W-for-Al substitution at the coincidence-site-lattice interface of θ-CuAl₂(001) (Al-terminated) and α-quartz SiO₂(0001) (O-terminated), substituting for Al 3.2 Å from the interface plane, one solute atom per 1.08 nm², matched at 3:5 surface cells, rotated by 15°, SiO2 strained by 3.5% and -0.4% by DFT-r2SCAN (remark: not checked against measurements; an idealized interface, with no sites tried inside the SiO2; the partner has distorted) -> segregation energy from a substitutional site in bulk CuAl2 (negative if bound) -0.13 eV
Ge substituting for Al at the (211) twin boundary in θ-CuAl2, one solute atom per 0.74 nm² by DFT-PBEsol (remark: not checked against measurements) -> segregation energy from a substitutional site in bulk CuAl2 (negative if bound) (most stable site) 0.00 eV